TiTe2 (P6_3mc), nanosheet, 3-layer stack | rVV10 | density of electronic states g(E) within roughly 0.2 eV on either side of the Fermi level: 0.510 states/eV per atom
AgSnMnTe3, slab cut parallel to the (001) plane, approximately 9 Å thick, indexed in the ordered unit cell, with Se on the outermost Te sites | DFT (PBEsol) | WF: 4.92 eV
MgPd4Zn3 (P4/mmm), neutral V_Mg, 32-atom supercell | HSE06 hybrid DFT | density of electronic states g(E) within roughly 0.4 eV on either side of the Fermi level: 0.186 states/eV per atom
BaCo2Si2, slab cut parallel to the (101) plane, approximately 11 Å thick, indexed in the ordered unit cell, with Pb on the outermost Si sites | HSE06 hybrid DFT | density of electronic states g(E) within roughly 0.2 eV on either side of the Fermi level: 0.425 states/eV per atom
Ga6SbAs5 (P31m), (10-10) surface, 6.1 Å thin film | DFT (PBEsol) | ionisation energy: 5.20 eV
K4HfTi3S8 (R-3m) | MS0 (remark: doubtful: it includes the strain energy of another functional's geometry) | E_form: -1.50 eV per atom
Ru2AgCu3 (Amm2), (010) surface, 3.8 Å thin film | DFT (PBEsol) | mean nearest-neighbour (NN) spacing: 2.399 Å | distance between the top and bottom atomic planes of the slab: 2.891 Å | separation of the closest pair of atoms: 2.131 Å
Co3Cu2 (R-3m) | r²SCAN+rVV10 (remark: doubtful: it includes the strain energy of another functional's geometry) | E_form: 0.09 eV per atom
Cs2TlTiCl6 (R-3), neutral V_Cs, 30-atom supercell | DFT (PBEsol) | net spin magnetization integrated over the cell: 2 μB | largest local spin magnetic moment μ_spin: 0.660 μB
Na2TcI6 (R-3), Cl_I, 1 of 24 replaced | OFR2 | density of electronic states g(E) within roughly 0.4 eV on either side of the Fermi level: 0.837 states/eV per atom
LuTeH (P-6m2) | PET-OMAD-S (machine-learned potential) | bulk elastic modulus: 68 GPa
Ba2LaRuO6 (P-1), Co substituting for Ru, 1 in 4 | r2SCAN meta-GGA (remark: not the ground state) | cell length a: 5.995 Å | cell length b: 6.008 Å | lattice constant c: 6.012 Å | average nearest-neighbor distance at the 6-coordinate dopant site: 1.885 Å | relative variation of the volume per atom: -1.436 %